DFT (PBEsol) predicts that the (11$\bar{2}$0) facet of rhombohedral ordered Cd$_{0.5}$Zn$_{0.5}$S [R3m, no. 160] (3.9 Å film) has a valence band maximum below the vacuum level of 6.1 eV.

r2SCAN+rVV10 predicts that an isolated sheet of rhombohedral GeSb$_2$SeTe$_3$ [R3m, no. 160] (1 layer) (remark: doubtful) has a valence band maximum below the vacuum level of 4.8 eV.

HSE06@PBE gives the (0001) surface of α-quartz SiO2 [P3121] (5.4 Å film) a valence band maximum below the vacuum level of 9.6 eV. Measurements on SiO2 (amorphous) find an ionisation energy of 9.4 eV.

HSE06@PBE gives the (100) surface of InGaAlSb3 [Imm2] (8.9 Å film) a valence band maximum below the vacuum level of 4.9 eV.

DFT (PBE) gives the (100) facet of tetragonal zirconia (5.4 Å film) a valence band maximum below the vacuum level of 5.0 eV.

DFT (PBEsol) predicts that the (11$\bar{2}$0) facet of trigonal Al$_2$GaP$_3$ [P3m1, no. 156] (7.7 Å film) has a valence band maximum below the vacuum level of 5.6 eV.

DFT-LDA gives the (11-20) surface of RbSbF6 [R-3] (15.5 Å film) a valence band maximum below the vacuum level of 10.0 eV.

r2SCAN+D3(BJ) gives the (010) surface of SnGeSiN4 [P21/m] (7.8 Å film) a valence band maximum below the vacuum level of 5.9 eV.

PBE0@PBE gives the (001) surface of GeSiO4 [P21] (14.3 Å film) a valence band maximum below the vacuum level of 9.9 eV.

DFT (PBEsol) gives the (100) facet of tetragonal BiLaOSe$_2$ [P4/nmm, no. 129] (8.2 Å film) a valence band maximum below the vacuum level of 5.0 eV.

HSE06 hybrid DFT gives the (110) facet of chalcopyrite copper aluminum ditelluride (8.5 Å film) a valence band maximum below the vacuum level of 5.6 eV.

HSE06 hybrid DFT predicts that the (001) facet of rocksalt cesium chloride [Fm$\bar{3}$m, no. 225] (3.5 Å film) has a valence band maximum below the vacuum level of 6.6 eV. In the lab, CsCl (Pm-3m) shows an ionisation energy of 7.71 eV (photoelectric threshold).